First-principles data

At the r2SCAN with half a core hole level, an O atom (neighbours Ga at 1.85 Å (which has 4 O), In at 2.19 Å (5 O), In at 2.21 Å (6 O), In at 2.34 Å (5 O)) in indium gallium oxide (amorphous, 3 In per 1 Ga) (undefected host, quenched structure no. 3, broadening width 1 eV, energies corrected to reproduce the experimental peak in ZnO) (remark: not checked against measurements; a learned potential made the glass) shows an O K-edge absorption intensity at the top of peak 1 of 4 (as a cross section) of 0.97 Mb, an O K-edge XANES peak height (absolute cross section, 2nd of 4 peaks) of 0.91 Mb, a photoabsorption cross-section σ at the 3rd of 4 O K-edge peaks of 1.05 Mb and an O K-edge NEXAFS peak height (absolute cross section, 4th of 4 peaks) of 0.86 Mb. At the optB86b-vdW level, a parallel bilayer of H-MoTe2 sliding from AbA BcB to AbA CaC stacking (sites lettered from the bottom, anions in capitals) (remark: not checked against measurements) shows a lattice constant set equal to that of the freestanding monolayer of 3.518 Å, a change in the electrostatic potential offset (upper vacuum plateau minus lower) of 113.2 mV, a 2D ferroelectric polarization (half the magnitude of the out-of-plane dipole change per area on switching) of 0.501 pC/m, a single-layer 2D elastic constant C11 of 89.4 N/m and a single-layer 2D elastic constant C12 of 19.7 N/m. According to HSE06 on r2SCAN geometries, an O atom (bonded to 2 In and 1 Zn; 3.86 Å from the defect) at an O vacancy holding one H (charge -1; as H on metal; the missing O was bonded to 2 Ga and 1 Zn; nearest metals Zn at 1.6 Å, Ga at 1.8 Å, Ga at 1.9 Å, Zn at 3.2 Å and In at 3.3 Å) in amorphous InGaZnO4 (remark: such values missed their lab check; a learned potential made the glass; it may ionize in a larger cell; metals trap two of the electrons, and in HSE06 such forms are almost never as stable as charge +1) has a C_Q (e²qQ/h) of ¹⁷O of 4.20 MHz. At the r2SCAN-D4//ωB97X-D3(BJ) level, the gas-phase ion-pair formation e⁻ + Ti(NH2)(NMe2)2 → Ti(NMe2)2⁺ + NH2⁻ + e⁻ (remark: not checked against measurements) shows a thermodynamic energy threshold E_thr at 0 K of 9.21 eV.